Computed values

compound & system & functional & lattice constant a [Å] & lattice constant b [Å] & height between the outermost atoms [Å] & mean distance from the doped site to its 3 nearest neighbours [Å] & change in area per atom [%] \\
\hline
AlBN₂ & substitutional germanium on the boron site (GeB) in a sheet, 1 out of 8 & DFT (LDA) & 2.818 & 4.975 & 0.000 & 1.872 & 3.204 \\